[rev-vdW-DF2//r2SCAN+rVV10] Ru(0001) at a terrace loading of 4.0 O/nm², etch step *RuO3 + *O → RuO4(g) (the Ru is an adatom, and takes O from the terrace), A = 1.01 nm² per surface cell (remark: not checked against measurements): ΔEr to the lowest-energy adsorbed product found = 0.55 eV
[r2SCAN on r2SCAN+rVV10 geometries] ZnSnO3 with an amorphous structure, reaction Zn-O + HCl → Zn-Cl + H-O of one molecule with one Zn-O bond, one site picked for a low TS, d(Zn–O) = 2.01 Å, CN(attacked Zn) = 4 O, CN(leaving O) = 2 Sn + 1 Zn, angles to the bond at O = 98°, 132° (remark: the same calculation in r2SCAN+rVV10 missed its lab check on reaction energies; a learned potential made the glass; other bonds change too; the search is unsure in glasses with a metal; the molecule falls apart with no barrier; includes a lasting rearrangement of the glass): overall reaction energy from the free gas molecule and guest-free glass to the product (negative if downhill) = 0.34 eV
[r2SCAN+rVV10//rev-vdW-DF2] the reaction cyclo[CH(CH2CH3)CH2CH2CH2CH2]* → cyclo[C(CH2CH3)CH2CH2CH2CH2]* + H* on Co/Si-terminated CoSi2(110) (remark: not checked against measurements): reaction energy for separately adsorbed reactants and products = 0.32 eV
[optB88-vdW//rev-vdW-DF2] H loss from adsorbed AlH(CH3)2 to give Al(CH3)2* and H* on the Al/Ir termination of IrAl(110) after preadsorption of 2.9 PF3/nm², lateral cell area: 1.02 nm² (remark: this method puts whole depositions too far uphill; a bond is so stretched that an adsorbate may be little more than its pieces): reaction energy for separately adsorbed reactants and products = -0.14 eV
[r2SCAN+rVV10//rev-vdW-DF2] reaction HfCpCl3* + SiCl3* → HfCpCl2* + SiCl4* on Si-terminated HfSi(210) (axes b < c < a) (remark: this method puts whole depositions too far uphill): reaction energy for separately adsorbed reactants and products = 1.77 eV
[r2SCAN+rVV10] bare zinc-blende ZnS(110), etch step F2(g) → F (on 1 S) + F (on 1 Zn) (F2 breaking its F-F bond), 1.22 nm² cell (remark: not checked against measurements): energy of the product relative to the separated reactants = -3.37 eV
[r2SCAN+rVV10//rev-vdW-DF2] reaction Al(iPr-amd)(C2H5)* → Al(iPr-amd)* + C2H5* on Al/Cu-terminated η2-CuAl(001) (axes b < c < a), iPr-amd: N,N'-diisopropylacetamidinate (remark: this method puts whole depositions too far uphill): reaction energy for separately adsorbed reactants and products = 0.79 eV
[r2SCAN on r2SCAN+rVV10 geometries] amorphous Si28B6P4O75 (BPSG, 3 B : 2 P : 14 Si), reaction P=O + HCl → P(Cl)-OH of one molecule with one P=O bond, attack on P with 4 O ligands, at one double bond of length 1.45 Å selected for a low TS, its O attached to 1 P (remark: the same calculation in r2SCAN+rVV10 missed its lab check on reaction energies; the glass is a bond-switching model): overall reaction energy from the free gas molecule and guest-free glass to the product (negative if downhill) = 0.58 eV
[r2SCAN+rVV10//rev-vdW-DF2] reaction Ru(Me-amd)* → Ru(CH3NC(CH3)NCH2)* + H* on Al/Ru-terminated RuAl(110), Me-amd: N,N'-dimethylacetamidinate (remark: this method puts whole depositions too far uphill; the slab's lower magnetic state isn't used): reaction energy for separately adsorbed reactants and products = -0.60 eV
[r2SCAN+rVV10//rev-vdW-DF2] CH3OH* dissociation to CH3* + OH* on Mo5Si3(110)-Si (remark: not checked against measurements): reaction energy for separately adsorbed reactants and products = -1.50 eV
[rev-vdW-DF2//r2SCAN+rVV10] bare Si0.5Ge0.5(001)-2×1 surface, epitaxially strained to silicon (−2.0%), reaction S (adatom) + Si (top layer) → S (top layer) + Si (adatom) (an adatom's exchange into the top layer), lateral cell area of 2.36 nm² (remark: not checked against measurements; one random arrangement of the alloy): net energy change on reaction, ΔE = 0.33 eV
[r2SCAN on r2SCAN+rVV10 geometries] Hf2Si2O5N2 with an amorphous structure, reaction Hf-N + H2 → Hf-H + H-N of one molecule with one Hf-N bond, for a representative 2.22 Å bond between the Hf under attack (bound to 3 O, 4 N) and the leaving-group N (bound to 4 Hf, at 94°, 112° and 113° to the bond) (remark: the same calculation in r2SCAN+rVV10 missed its lab check on reaction energies; a learned potential made the glass; other bonds change too; the search is unsure in glasses with a metal; the attacked bond doesn't fully break; includes a lasting rearrangement of the glass): overall reaction energy from the free gas molecule and guest-free glass to the product (negative if downhill) = 1.60 eV
[rev-vdW-DF2] the reaction Hf(N(CH3)2)(NH2)* → Hf(NH2)* + N(CH3)2* on Hf/N-terminated HfN(100) (remark: this method puts whole depositions too far uphill): reaction energy for separately adsorbed reactants and products = 1.31 eV
[RPBE//rev-vdW-DF2] reaction Ta((CH3)3CN)(N(CH3)2)2(NH2)* → Ta((CH3)3CN)(N(CH3)2)2(NH)* + H* on N-terminated ε-TaN(10-11) (remark: this method puts whole depositions too far uphill): reaction energy for separately adsorbed reactants and products = -0.82 eV
[r2SCAN+rVV10] amorphous Si3N4 surface terminated with 4.3 NH2 and 4.3 NH per nm², etch step (*N)3Si(NH2) + HF(g) + NH3(g) → (*N)2SiF(NH2) + *NH + NH3(g) (HF breaking the Si-N back bond, with NH3 as the proton's relay), surface Si with pre-reaction bonds to N of 1.73, 1.73, 1.79 and 1.79 Å, of which the 1.79 Å one breaks, lateral cell area 1.16 nm² (remark: not checked against measurements; its edge-sharing tetrahedra may be unusually reactive; one patch of a glass that a learned potential made; one site of one small amorphous model; other bonds change too; the product has a lower form; the surface is metastable, as it has a lower form): energy of reaction for infinitely separated reactants and products = -0.52 eV, ΔE (separated reactants → adsorbed products) = -0.87 eV
[r2SCAN+rVV10//rev-vdW-DF2] loss of N(CH3)2 from cyclopentadienyl Al(N(CH3)2)2(Cp)* to give Al(N(CH3)2)(Cp)* and N(CH3)2* on the Al termination of NiAl(100) (remark: this method puts whole depositions too far uphill; an adsorbate's ring lies on the surface, and has nearly left its metal): reaction energy for separately adsorbed reactants and products = -0.11 eV
[optB88-vdW//rev-vdW-DF2] the reaction SiF2I2* → SiF2I* + I* on Ni/Si-terminated NiSi(010) (axes b < a < c) (remark: not checked against measurements): reaction energy for separately adsorbed reactants and products = -1.43 eV
[r2SCAN+rVV10] hydroxylated monoclinic HfO2(-111) with 2.3×10¹⁴ cm⁻² terminal and 2.3×10¹⁴ cm⁻² bridging OH groups, reaction O-H* + O-Ti(OiPr)3* → (O)2Ti(OiPr)2* + iPrOH (later ligand exchange; following O-H* + Ti(OiPr)4 → O-Ti(OiPr)3* + iPrOH; the grafted Ti is bonded to two O of the surface), lateral cell area of 1.31 nm² (remark: not checked against measurements): reaction energy ΔEr to the isolated products = 2.89 eV, reaction energy to separated products at the most favourable site found = 2.55 eV, ΔE(ads. products), pre-desorption reaction energy = 1.41 eV, ΔE_des of the gaseous product = 1.48 eV
[r2SCAN on r2SCAN+rVV10 geometries] La2Si2O7 with an amorphous structure, reaction Si-O + HBr → Si-Br + H-O of one molecule with one Si-O bond, at one Si–O–Si linkage of 140°, 1.7 Å breaking bond selected for a low-energy final state, target Si bonded to 4 O, leaving O to 2 Si (remark: the same calculation in r2SCAN+rVV10 missed its lab check on reaction energies; a learned potential made the glass; other bonds change too; the search is unsure in glasses with a metal; the molecule splits at another bond first): overall reaction energy from the free gas molecule and guest-free glass to the product (negative if downhill) = -0.15 eV
[rev-vdW-DF2//r2SCAN+rVV10] (100) LiF surface, ligand transfer F* + Al(NMe2)3 → NMe2* + AlF(NMe2)2, which hands NMe2 to a top Li atom (originally bonded to 5 F), A = 1.18 nm² per surface cell (remark: not checked against measurements; a surface atom is also pulled from its site; the product has a lower form): reaction energy at infinite separation of both reactants and products = 2.57 eV, energy change on desorption of the gaseous product = 1.73 eV
[r2SCAN+rVV10] hydrogenated amorphous silicon-carbon alloy (a-SiC:H) with 42 at.% H (model composition Si40C44H60), reaction Si-C + HBr → Si-Br + H-C of one molecule with one Si-C bond, a single bond of length 1.9 Å selected for low TS energy, target Si bound to 4 C, departing C bound to 4 Si at 84°, 104° and 136° from the bond (remark: this method missed its lab check on reaction energies; the glass is a bond-switching model): overall reaction energy from the free gas molecule and guest-free glass to the product (negative if downhill) = 0.27 eV
[r2SCAN+rVV10//rev-vdW-DF2] the reaction WCl* → W* + Cl* on Si-terminated tetragonal WSi2(112) precovered with 14.5 O per nm², 1.24 nm² cell (remark: this method puts whole depositions too far uphill; the surface itself rearranges; the layer rearranges into a higher form than its reference, and a lower one may exist; an adsorbed state may be short-lived; the layer has a lower arrangement that the search missed; may include a further rebuilding of the surface): reaction energy for separately adsorbed reactants and products = -0.84 eV
[rev-vdW-DF2] reaction AlH(hfac)* → AlH* + hfac* on Al/Cu-terminated θ-CuAl2(101), hfac: hexafluoroacetylacetonate (remark: this method puts whole depositions too far uphill; the surface itself rearranges): reaction energy for separately adsorbed reactants and products = 0.92 eV
[optB88-vdW//rev-vdW-DF2] N2H4(ad) → 2 NH2(ad) on Ir(111) (PF3 precoverage: 2.9 nm⁻²), lateral cell area: 1.03 nm² (remark: not checked against measurements): reaction energy for separately adsorbed reactants and products = -1.01 eV